Ca2Rh3Pt in R-3m
functional: optB88-vdW
lowest optical phonon at the zone centre (negative if imaginary): 80.29 cm⁻¹

ScPtAgAl in #216
functional: HSE06
lowest optical phonon at the zone centre (negative if imaginary): 70.41 cm⁻¹

TiCo2Sn in #123, +0.5% biaxial strain parallel to (001)
functional: MACE-MPA-0 (machine-learned potential)
lowest optical phonon at the zone centre (negative if imaginary): 126.4 cm⁻¹

ZrPtSSe3 in #6
functional: BEEF-vdW
lowest optical phonon at the zone centre (negative if imaginary): 75.21 cm⁻¹

ZrGe5As8 in I-4
functional: PET-MAD-S 1.6 (machine-learned potential)
lowest optical phonon at the zone centre (negative if imaginary): -42.00 cm⁻¹

C4H12I4N2 in #2, under 8 GPa
functional: PBEsol
lowest optical phonon at the zone centre (negative if imaginary): 56.94 cm⁻¹
mean electronic relative permittivity: 6.039
long-wavelength refractive index (mean over directions): 2.457

PbAl2ZrO6 in #38
functional: SevenNet-l3i5 (machine-learned potential)
lowest optical phonon at the zone centre (negative if imaginary): 79.23 cm⁻¹

Fe3As in #221
functional: SOGGA
lowest optical phonon at the zone centre (negative if imaginary): 140.0 cm⁻¹

CaPdSn2 in Pnma
functional: PET-OMAD-S (machine-learned potential)
lowest optical phonon at the zone centre (negative if imaginary): 46.40 cm⁻¹

Nb2Co3NiSi4 in #115
functional: PET-OMat-S (machine-learned potential)
lowest optical phonon at the zone centre (negative if imaginary): 98.89 cm⁻¹

LaPdSi2 in #63
functional: PBEsol
lowest optical phonon at the zone centre (negative if imaginary): 86.86 cm⁻¹

La3Cu2 in #139
functional: PBEsol
lowest optical phonon at the zone centre (negative if imaginary): 52.95 cm⁻¹

PtCu3Al4 in Im-3m
functional: HSE06
lowest optical phonon at the zone centre (negative if imaginary): 47.45 cm⁻¹

ordered Si0.5Ge0.3Sn0.2 in #8
functional: GFN1-xTB (tight binding)
lowest optical phonon at the zone centre (negative if imaginary): 39.36 cm⁻¹

SrSc2HfO6 in #123
functional: MACE-MPA-0+D3(BJ) (machine-learned potential)
lowest optical phonon at the zone centre (negative if imaginary): -259.0 cm⁻¹

V4AuAlC2 in #187
functional: PBEsol
lowest optical phonon at the zone centre (negative if imaginary): 86.62 cm⁻¹

LuWN3 in #161
functional: PBEsol
lowest optical phonon at the zone centre (negative if imaginary): 107.0 cm⁻¹
mean electronic relative permittivity: 13.29
long-wavelength refractive index (mean over directions): 3.645

AuNiP in #129
functional: LDA
lowest optical phonon at the zone centre (negative if imaginary): 54.64 cm⁻¹

AlNbCN in C2/m
functional: MACE-MPA-0 (machine-learned potential)
lowest optical phonon at the zone centre (negative if imaginary): 54.96 cm⁻¹

Ag2MoTe4 in #121
functional: r²SCAN+rVV10
lowest optical phonon at the zone centre (negative if imaginary): 41.20 cm⁻¹

Ni8Zn in #139
functional: MACE-MPA-0 (machine-learned potential)
lowest optical phonon at the zone centre (negative if imaginary): 152.9 cm⁻¹

Hf5Fe4Ga in #123
functional: LDA
lowest optical phonon at the zone centre (negative if imaginary): 41.07 cm⁻¹

V5WFe4 in P4/mmm
functional: PET-OMat-S (machine-learned potential)
lowest optical phonon at the zone centre (negative if imaginary): 64.13 cm⁻¹

MoPtB2 in #62
functional: SevenNet-l3i5 (machine-learned potential)
lowest optical phonon at the zone centre (negative if imaginary): 65.57 cm⁻¹

K2TeO2F4 in #87
functional: PBEsol
lowest optical phonon at the zone centre (negative if imaginary): 87.88 cm⁻¹

MnFeNi6 in #123
functional: MACE-MPA-0 (machine-learned potential)
lowest optical phonon at the zone centre (negative if imaginary): 86.67 cm⁻¹

Li2MoS4 in #227
functional: PET-OMAD-S (machine-learned potential)
lowest optical phonon at the zone centre (negative if imaginary): 91.81 cm⁻¹

LaNi4Sb2 in R-3m
functional: MACE-MPA-0 (machine-learned potential)
lowest optical phonon at the zone centre (negative if imaginary): 55.91 cm⁻¹

lanthanum yttrium oxide in #156
functional: PBEsol
lowest optical phonon at the zone centre (negative if imaginary): 119.6 cm⁻¹
mean electronic relative permittivity: 4.717
long-wavelength refractive index (mean over directions): 2.172
birefringence (extraordinary less ordinary index): -0.039

NbRu5CuAl5 in I-4m2
functional: SevenNet-l3i5 (machine-learned potential)
lowest optical phonon at the zone centre (negative if imaginary): 93.41 cm⁻¹

Nb3MoAl2C2 in #156
functional: PET-OMat-S (machine-learned potential)
lowest optical phonon at the zone centre (negative if imaginary): 76.52 cm⁻¹

Ti2PtNiCu2Al2 in #115
functional: SevenNet-l3i5 (machine-learned potential)
lowest optical phonon at the zone centre (negative if imaginary): 61.06 cm⁻¹